Q: What does PBE give for Ru₄Co₃Ni intermetallic (P4/mmm)?
A: The volume per atom is 12 Å³ per atom.

Task: estimate the PBE result for RbLi₆BiO₆ (rubidium lithium bismuth oxide) (R3̄m) (in the unit cell of KLi₆BiO₆).
Answer: average nearest-neighbor distance 2.063 Å and average distance from the Rb site to its 24 nearest neighbors 3.083 Å